DFT results

When an O atom (neighbours Ga at 1.84 Å (which has 4 O), In at 2.08 Å (5 O), In at 2.14 Å (5 O); 3.66 Å from the defect) at an O vacancy (charge +2; the missing O was bonded to 1 In and 2 Ga; nearest metals Ga at 1.7 Å, Ga at 1.8 Å, In at 2.1 Å, Ga at 2.9 Å and Ga at 3.2 Å) in amorphous indium gallium oxide with an atomic In:Ga ratio of 1:1 is calculated with r2SCAN with half a core hole (remark: such values missed their lab check; a learned potential made the glass; includes a lasting rearrangement of the glass), the shift of the onset of the O K-edge absorption (relative to the same atom without the defect) is 0.59 eV and the shift of the centroid of the O K-edge absorption (relative to the same atom without the defect) is -0.12 eV.